Calculated properties

LAK ΔSCF on r2SCAN geometries gives an O atom (of a hydroxyl; neighbours In at 2.19 Å (which has 5 O), In at 2.25 Å (5 O), In at 2.54 Å (6 O); H at 0.978 Å; 0.98 Å from the defect) at interstitial H (charge +1; as a hydroxyl; nearest metals In at 2.6 Å, In at 2.6 Å, In at 2.6 Å, In at 3.1 Å and In at 3.5 Å) in glassy In2O3 (remark: a learned potential made the glass; without the cell's charged background, about 0.2 eV higher per unit of positive charge) a ΔBE(O 1s) relative to the O mean in the defect-free film of 1.92 eV.
r2SCAN ΔSCF predicts that an O atom (of a hydroxyl; neighbours Zn at 2.02 Å (which has 4 O), In at 2.17 Å (5 O), In at 2.32 Å (5 O); H at 0.990 Å; 0.99 Å from the defect) at interstitial H (charge -1; as a hydroxyl; nearest metals In at 2.5 Å, Zn at 2.6 Å, In at 2.6 Å, Ga at 2.8 Å and Zn at 2.8 Å) in amorphous InGaZnO4 (cooled at 3 K/ps) (remark: a learned potential made the glass; it may ionize in a larger cell; metals trap two of the electrons, and in HSE06 such forms are almost never as stable as charge +1; without the cell's charged background, about 0.2 eV higher per unit of positive charge) has a ΔBE(O 1s) relative to the O mean in the defect-free film of 1.72 eV.
r2SCAN ΔSCF predicts that an O atom (neighbours Ga at 1.87 Å (which has 4 O), Zn at 1.96 Å (4 O), In at 2.17 Å (6 O), Zn at 2.24 Å (5 O)) in amorphous In-Ga-Zn oxide (In:Ga:Zn = 1:3:6) (defect-free, quenched sample 3) (remark: not checked against measurements; a learned potential made the glass) has a ΔBE(O 1s) relative to the O mean in the defect-free film of 0.02 eV.
PBEsol ΔSCF on r2SCAN geometries predicts that Sb on Zr's site in monoclinic ZrO2 (P21/c) (charge -1, atom: O with 2 Zr at 2.08 to 2.11 Å and 1 Sb at 2.09 Å, 2.1 Å from the defect) (remark: such values missed their lab check) has a ΔEB(O 1s) relative to the same site in the perfect lattice of -0.02 eV and an O 1s BE shift referenced to the mean over O sites in the pristine host of -0.24 eV.
r2SCAN ΔSCF on r2SCAN+rVV10 geometries gives an O atom (bonded to 2 Si of the surface) of reacted RuO4 (split into O3Ru (on Ge and Si) and O (on Si)) on Si0.5Ge0.5(100)-(2×1), with one H on each dimer atom (coverage 0.82 per nm²) (remark: not checked against measurements; one random arrangement of the alloy; other products may be lower) a ΔEB(O 1s) relative to Ru-bonded O in RuO4 gas of -3.51 eV, an initial-state term of ΔEB(O 1s) relative to O attached to Ru in RuO4 gas of -2.33 eV and a final-state component ΔE_final of the O 1s shift from O bonded to Ru in RuO4 gas of -1.18 eV.
HSE06 ΔSCF on r2SCAN geometries predicts that an O atom (of a hydroxyl; neighbours Zn at 1.97 Å (which has 4 O), Zn at 1.99 Å (5 O), Zn at 2.02 Å (3 O); H at 1.014 Å; 1.01 Å from the defect) at interstitial H (charge -1; as a hydroxyl; nearest metals Zn at 2.2 Å, Zn at 2.3 Å, Zn at 2.4 Å, Zn at 2.6 Å and In at 2.8 Å) in amorphous In-Zn oxide (In:Zn = 1:3) (remark: a learned potential made the glass; it may ionize in a larger cell; metals trap two of the electrons, and in HSE06 such forms are almost never as stable as charge +1; without the cell's charged background, about 0.2 eV higher per unit of positive charge) has a ΔBE(O 1s) relative to the O mean in the defect-free film of 0.72 eV.
LAK ΔSCF on r2SCAN geometries predicts that an O atom (neighbours Zn at 1.94 Å (which has 4 O), Zn at 1.94 Å (4 O), Zn at 2.00 Å (4 O), In at 2.25 Å (5 O)) in a-InGaZnO (In:Ga:Zn = 1:1:2) (defect-free, quenched sample 1) (remark: not checked against measurements; a learned potential made the glass) has a ΔBE(O 1s) relative to the O mean in the defect-free film of -0.29 eV.
HSE06 ΔSCF predicts that an O atom (bonded to 4 Al at 1.85 to 1.98 Å; 4.0 Å from the defect's centre; 1.1 Å into the amorphous Al2O3 from the interface) at an O vacancy (charge +2; 5.1 Å into the amorphous Al2O3 from the interface) in a stack of amorphous Al2O3/amorphous InGaZnO4 heterostructure (remark: atoms' shifts narrowly missed their lab check; one small model of the interface; includes a wider rearrangement of the stack; the band offset between the layers probably has the wrong sign; not converged with the cell's size) has an O 1s binding energy shift relative to the average inside the defect-free amorphous InGaZnO4 of 2.32 eV.